Computed values

r2SCAN predicts that MoCr5Si2 (space group P-4m2) has an energy change from the most favourable altermagnetic order to the most favourable competing order of 3.8 meV per magnetic atom.

r2SCAN gives NbMnP (space group Pnma) an energy change from the most favourable altermagnetic order to the most favourable competing order of 27 meV per magnetic atom.

r2SCAN+U gives Rh2O3(II)-type ferric oxide an energy change from the most favourable altermagnetic order to the most favourable competing order of 22 meV per magnetic atom.